Simulation summary

1. monoclinic HfO₂ (space group P2₁/c), In(Hf)–Ta(Hf) center, charge -1, spin 1/2, about C1 symmetry, nucleus: O with 1 Ta at 2.02 Å and 2 Hf at 2.07 to 2.12 Å, 2.02 Å from the atom with the most spin: HSE06 principal ¹⁷O hyperfine value (smallest in size) -1.72 MHz, principal ¹⁷O hyperfine value (middle in size) 6.03 MHz, principal ¹⁷O hyperfine value (largest in size) 8.33 MHz, core-polarization part of the isotropic ¹⁷O hyperfine coupling 0.18 MHz